DFT results

formula; space group; method; result
Sc4Bi2SbTe; P2/m; r2SCAN+rVV10; "mean Bader charge (Sc) 1.56 e; mean Bader charge (Bi) -1.56 e; mean Bader charge (Sb) -1.69 e; mean Bader charge (Te) -1.41 e"
Hf2Fe3Ir; R-3m, rhombohedral; DFT (r2SCAN); "mean Bader charge (Hf) 1.47 e; mean Bader charge (Fe) -0.28 e; mean Bader charge (Ir) -2.10 e"
La14ScSn; P4/mmm, tetragonal; DFT (r2SCAN); "mean Bader charge (La) 0.12 e; mean Bader charge (Sc) 0.18 e; mean Bader charge (Sn) -1.81 e"
LaIr5; P6/mmm, hexagonal; DFT (r2SCAN); "mean Bader charge (La) 1.69 e; mean Bader charge (Ir) -0.34 e"
CaN2Cl2; C2/m, monoclinic; r2SCAN+rVV10; "mean Bader charge (Ca) 1.60 e; mean Bader charge (N) -0.01 e; mean Bader charge (Cl) -0.79 e"
Ca6Bi2P; P21/c; r2SCAN+rVV10; "mean Bader charge (Bi) -2.23 e; mean Bader charge (P) -2.15 e"
alpha-BiTaO4; -; DFT (r2SCAN); "mean Bader charge (Bi) 2.00 e; mean Bader charge (Ta) 3.05 e; mean Bader charge (O) -1.26 e"
ZnSbBO5; C2/c; DFT (r2SCAN); "mean Bader charge (Zn) 1.40 e; mean Bader charge (Sb) 3.16 e; mean Bader charge (B) 2.44 e; mean Bader charge (O) -1.40 e"
V6P2N; C2/m; DFT (r2SCAN); "mean Bader charge (V) 0.83 e; mean Bader charge (P) -1.64 e; mean Bader charge (N) -1.70 e"
CaMgPd2Ga2; P-3m1, trigonal; DFT (r2SCAN); "mean Bader charge (Ca) 1.44 e; mean Bader charge (Mg) 1.59 e; mean Bader charge (Pd) -1.31 e; mean Bader charge (Ga) -0.20 e"
La8RuRhIr2; P2/m; DFT (r2SCAN); "mean Bader charge (La) 1.08 e; mean Bader charge (Ru) -2.10 e; mean Bader charge (Rh) -2.04 e; mean Bader charge (Ir) -2.25 e"
(NH4)2PO2NH2S; P-1, triclinic; r2SCAN+rVV10; "mean Bader charge (P) 3.32 e; mean Bader charge (O) -1.54 e; mean Bader charge (N) -1.36 e; mean Bader charge (H) 0.49 e; mean Bader charge (S) -1.06 e"
KPbGeBr5; C2/c; r2SCAN+rVV10; "mean Bader charge (K) 0.87 e; mean Bader charge (Pb) 1.20 e; mean Bader charge (Ge) 1.00 e; mean Bader charge (Br) -0.61 e"
C13H12N4O7; P-1; r2SCAN+rVV10; "mean Bader charge (C) 0.37 e; mean Bader charge (H) 0.25 e; mean Bader charge (O) -0.82 e; mean Bader charge (N) -0.51 e"
Mg5Ni3; C2/c, monoclinic; DFT (r2SCAN); "mean Bader charge (Mg) 1.47 e; mean Bader charge (Ni) -2.45 e"
Sr2PdGa2; C2/m, monoclinic; DFT (r2SCAN); "mean Bader charge (Sr) 1.31 e; mean Bader charge (Pd) -1.22 e; mean Bader charge (Ga) -0.70 e"
Pd3Pt3Al2; Pmmm; DFT (r2SCAN); "mean Bader charge (Pd) -0.39 e; mean Bader charge (Pt) -0.94 e; mean Bader charge (Al) 2.00 e"
ZnAlB; P3m1, trigonal; DFT (r2SCAN); "mean Bader charge (Zn) -0.46 e; mean Bader charge (Al) 1.56 e; mean Bader charge (B) -1.10 e"
CsKCd2As2; P4mm, tetragonal; r2SCAN+rVV10; "mean Bader charge (Cs) 0.67 e; mean Bader charge (K) 0.77 e; mean Bader charge (Cd) 0.44 e; mean Bader charge (As) -1.16 e"
C8H5Br2NO4; P21/c; r2SCAN+rVV10; "mean Bader charge (C) 0.31 e; mean Bader charge (H) 0.09 e; mean Bader charge (O) -0.82 e; mean Bader charge (N) 0.36 e; mean Bader charge (Br) 0.01 e"
Sr6PtAu5; Cmmm, orthorhombic; DFT (r2SCAN); "mean Bader charge (Sr) 1.36 e; mean Bader charge (Pt) -1.65 e; mean Bader charge (Au) -1.30 e"
Ba4BiScTi4O15; Cmmm, orthorhombic; DFT (r2SCAN); "mean Bader charge (Ba) 1.57 e; mean Bader charge (Bi) 1.92 e; mean Bader charge (Sc) 2.08 e; mean Bader charge (Ti) 2.33 e; mean Bader charge (O) -1.31 e"
Rh5Ir; Amm2, orthorhombic; DFT (r2SCAN); "mean Bader charge (Rh) 0.03 e; mean Bader charge (Ir) -0.13 e"
Y3Au; Cmcm, orthorhombic; DFT (r2SCAN); "mean Bader charge (Y) 0.91 e; mean Bader charge (Au) -2.73 e"